We ran optB88-vdW//rev-vdW-DF2 on CH2CHCHO adsorbed on Ru(0001) (remark: the same calculation in rev-vdW-DF2 missed its lab check on binding energies) and found that its harmonic-oscillator adsorption free energy at 10 Pa, 200 °C is -0.93 eV, its harmonic-oscillator adsorption free energy at 10 Pa, 300 °C is -0.65 eV and its harmonic-oscillator adsorption free energy at 10 Pa, 400 °C is -0.36 eV. When Al(acac)(CH₃)₂ on the Mo(110) surface (acac: acetylacetonate) is calculated with rev-vdW-DF2 (remark: this method missed its lab check on binding energies; some starts fell apart, so it may be short-lived), the harmonic-oscillator adsorption free energy at 10 Pa, 200 °C is -1.47 eV, the harmonic-oscillator adsorption free energy at 10 Pa, 300 °C is -1.13 eV and the harmonic-oscillator adsorption free energy at 10 Pa, 400 °C is -0.80 eV. When adsorbed SiClF₃ on Si-terminated C54-TiSi₂(111) is calculated with optB88-vdW//rev-vdW-DF2 (remark: the same calculation in rev-vdW-DF2 missed its lab check on binding energies), the harmonic-oscillator adsorption free energy at 10 Pa, 200 °C is 0.82 eV, the harmonic-oscillator adsorption free energy at 10 Pa, 300 °C is 1.05 eV and the harmonic-oscillator adsorption free energy at 10 Pa, 400 °C is 1.27 eV. When BF₃/Rh(211) is calculated with optB88-vdW//rev-vdW-DF2 (remark: the same calculation in rev-vdW-DF2 missed its lab check on binding energies), the harmonic-oscillator adsorption free energy at 10 Pa, 200 °C is 0.71 eV, the harmonic-oscillator adsorption free energy at 10 Pa, 300 °C is 0.91 eV and the harmonic-oscillator adsorption free energy at 10 Pa, 400 °C is 1.11 eV. We ran r2SCAN+rVV10//rev-vdW-DF2 on AlH2F adsorbed on Ir(111) (remark: the same calculation in rev-vdW-DF2 missed its lab check on binding energies; a bond is so stretched that an adsorbate may be little more than its pieces) and found that its harmonic-oscillator adsorption free energy at 10 Pa, 200 °C is -3.41 eV, its harmonic-oscillator adsorption free energy at 10 Pa, 300 °C is -3.16 eV and its harmonic-oscillator adsorption free energy at 10 Pa, 400 °C is -2.91 eV. We ran rev-vdW-DF2 on Cl* on Al-terminated RuAl(100) (* = surface-bound atom) (remark: this method missed its lab check on binding energies) and found that its harmonic-oscillator adsorption free energy at 10 Pa, 200 °C is -3.26 eV, its harmonic-oscillator adsorption free energy at 10 Pa, 300 °C is -3.06 eV and its harmonic-oscillator adsorption free energy at 10 Pa, 400 °C is -2.86 eV. When HI adsorbed on Ni/Si-terminated NiSi(010) (axes b < a < c) is calculated with rev-vdW-DF2 (remark: this method missed its lab check on binding energies), the harmonic-oscillator adsorption free energy at 10 Pa, 200 °C is 0.63 eV, the harmonic-oscillator adsorption free energy at 10 Pa, 300 °C is 0.85 eV and the harmonic-oscillator adsorption free energy at 10 Pa, 400 °C is 1.06 eV. We ran optB88-vdW//rev-vdW-DF2 on NbI₄ adsorbed on the Si-terminated NbSi₂(101̄2) surface (remark: the same calculation in rev-vdW-DF2 missed its lab check on binding energies; the surface itself rearranges) and found that its harmonic-oscillator adsorption free energy at 10 Pa, 200 °C is -2.42 eV, its harmonic-oscillator adsorption free energy at 10 Pa, 300 °C is -2.13 eV and its harmonic-oscillator adsorption free energy at 10 Pa, 400 °C is -1.83 eV. We ran rev-vdW-DF2 on SiH₃N(CH₃)₂ on Si-terminated tetragonal MoSi₂(112) (remark: this method missed its lab check on binding energies) and found that its harmonic-oscillator adsorption free energy at 10 Pa, 200 °C is 0.12 eV, its harmonic-oscillator adsorption free energy at 10 Pa, 300 °C is 0.40 eV and its harmonic-oscillator adsorption free energy at 10 Pa, 400 °C is 0.67 eV. We ran rev-vdW-DF2 on Co(EtCp)2 adsorbed on Al/Co-terminated CoAl(110) (remark: this method missed its lab check on binding energies) and found that its harmonic-oscillator adsorption free energy at 10 Pa, 200 °C is -0.22 eV, its harmonic-oscillator adsorption free energy at 10 Pa, 300 °C is 0.10 eV and its harmonic-oscillator adsorption free energy at 10 Pa, 400 °C is 0.41 eV. When HN(CH3)2 adsorbed on Si-terminated TiSi(210) (axes b < c < a) is calculated with r2SCAN+rVV10//rev-vdW-DF2 (remark: the same calculation in rev-vdW-DF2 missed its lab check on binding energies), the harmonic-oscillator adsorption free energy at 10 Pa, 200 °C is -0.19 eV, the harmonic-oscillator adsorption free energy at 10 Pa, 300 °C is 0.06 eV and the harmonic-oscillator adsorption free energy at 10 Pa, 400 °C is 0.31 eV. When Ni(EtCp)2 adsorbed on Ni(111) is calculated with r2SCAN+rVV10//rev-vdW-DF2 (remark: the same calculation in rev-vdW-DF2 missed its lab check on binding energies), the harmonic-oscillator adsorption free energy at 10 Pa, 200 °C is -0.47 eV, the harmonic-oscillator adsorption free energy at 10 Pa, 300 °C is -0.16 eV and the harmonic-oscillator adsorption free energy at 10 Pa, 400 °C is 0.14 eV. When O₂/Cu(111) is calculated with rev-vdW-DF2 (remark: this method missed its lab check on binding energies), the harmonic-oscillator adsorption free energy at 10 Pa, 200 °C is 0.20 eV, the harmonic-oscillator adsorption free energy at 10 Pa, 300 °C is 0.45 eV and the harmonic-oscillator adsorption free energy at 10 Pa, 400 °C is 0.69 eV. When AlH2Cp adsorbed on Al/Sc-terminated Al3Sc(111) is calculated with rev-vdW-DF2 (remark: this method missed its lab check on binding energies; some starts fell apart, so it may be short-lived), the harmonic-oscillator adsorption free energy at 10 Pa, 200 °C is -0.41 eV, the harmonic-oscillator adsorption free energy at 10 Pa, 300 °C is -0.14 eV and the harmonic-oscillator adsorption free energy at 10 Pa, 400 °C is 0.13 eV. We ran r2SCAN+rVV10//rev-vdW-DF2 on AlH2F adsorbed on Al-terminated Al3Ti(110) (remark: the same calculation in rev-vdW-DF2 missed its lab check on binding energies) and found that its harmonic-oscillator adsorption free energy at 10 Pa, 200 °C is -0.82 eV, its harmonic-oscillator adsorption free energy at 10 Pa, 300 °C is -0.56 eV and its harmonic-oscillator adsorption free energy at 10 Pa, 400 °C is -0.31 eV. When SiCl₂ adsorbed on the Si-terminated CoSi₂(111) surface is calculated with r2SCAN+rVV10//rev-vdW-DF2 (remark: the same calculation in rev-vdW-DF2 missed its lab check on binding energies), the harmonic-oscillator adsorption free energy at 10 Pa, 200 °C is -1.43 eV, the harmonic-oscillator adsorption free energy at 10 Pa, 300 °C is -1.18 eV and the harmonic-oscillator adsorption free energy at 10 Pa, 400 °C is -0.92 eV.